| Formula | System | Theory | Remark | Absolute IR intensity A per cell (E-field perpendicular to the surface) [km/mol] |
|---|---|---|---|---|
| α-cristobalite SiO2(101) with a single-silanol density of 4.9 nm⁻² | band of the antisymmetric Mo-Cl stretch of Cl bonded to Mo (the lower in wavenumber of 2 such; one mode per cell) at the reacting site before the step O-MoCl4* + AlEt3 → O-MoEtCl3* + AlEt2Cl (earlier: MoCl5 binds at O-H and loses Cl as HCl), 1.6 nm² supercell | rev-vdW-DF2 | not checked against measurements; less sure, as it couples to atoms that were held | 5.8 |